tetragonal TiNbO₄ in I-4m2, applied [100]–[001] shear of +3.38%
functional: SCAN
DOS within ~0.2 eV of E_F: 0.418 states/eV per atom
spin polarisation of the electronic states near the Fermi level: 75.53 %
largest single-site spin moment (m_max): 0.480 Bohr magnetons

tetragonal ordered Ba₀.₅Sr₀.₅GeO₃ in P4/mmm
functional: MACE-MPA-0 (machine-learned potential)
V/N: 12 Å³ per atom

monoclinic W₂TaSi₃ in Cm
functional: PET-OMAD-S (machine-learned potential)
remark: without LO-TO splitting
highest Γ-point phonon frequency: 457 1/cm

cubic C (carbon) in Fd-3m, +1% equibiaxial strain in (001)
functional: GFN1-xTB (tight binding)
lowest zone-center optical phonon frequency (negative if imaginary): 1298 1/cm

hexagonal BaAgAs in P6₃/mmc
functional: PET-OMAD-S (machine-learned potential)
E_f: -0.8 eV per atom

orthorhombic ordered Ge₀.₂₅Si₀.₇₅O₂ in Immm, +3% biaxial strain parallel to (010), zero out-of-plane strain
functional: optB88-vdW
hole effective mass m_h* harmonically averaged over directions: 1.376 m_0

ordered InSe₀.₇₅S₀.₂₅, two-dimensional structure
functional: DFT (PBEsol)
calculated smallest direct gap: 1.555 eV

HfN in P63/mmc, at 5 GPa
functional: DFT (PBEsol)
ΔV/V: -1.671 %

cubic PbCdTe₂ in Fd-3m
functional: DFT (PBEsol)
total-energy difference E − E(ordered R-3m): -2.539 meV/atom

WS₂ (tungsten disulphide), two-dimensional structure, under an in-plane biaxial strain of +0.75%
functional: HSE06 hybrid DFT
calculated smallest direct gap: 2.349 eV

trigonal ordered CdSe₀.₅Te₀.₅ in P3m1, +1.6% biaxial strain parallel to (0001), zero out-of-plane strain
functional: bond-order (force field)
lowest zone-center optical phonon frequency (negative if imaginary): 56.62 1/cm

monoclinic H₂NiSO₅ in C2/c, ε_[001] = +2%, uniaxial
functional: DFT (PBE)
calculated band gap E_g: 1.3 eV

chalcopyrite copper indium diselenide in I-42d
functional: DFT (PBEsol)
E_f: -0.4 eV per atom
experiment: formation enthalpy -200 kJ/mol, or -0.52 eV/atom

δ-titanium mononitride
functional: DFT (PBE)
remark: without LO-TO splitting
highest Γ-point phonon frequency: 506 1/cm

YbGeBiCl in R3m
functional: rev-vdW-DF2
crystallographic density D_x: 7.083 g/cm³
average nearest-neighbor distance: 2.786 Å
unit cell dimension a: 4.238 Å
unit-cell edge length c: 22.16 Å
average nearest-neighbor distance at the 6-coordinate Bi site: 3.031 Å

monoclinic ordered W₀.₅Mo₀.₅Ge₀.₅Si₁.₅ in Cm, +2% equibiaxial strain in (001)
functional: DFT (PBEsol)
DOS within ~0.2 eV of E_F: 0.139 states/eV per atom
E_strain: 16.18 meV/atom
average in-plane stress (σ_xx + σ_yy)/2 (tensile > 0): 9.120 GPa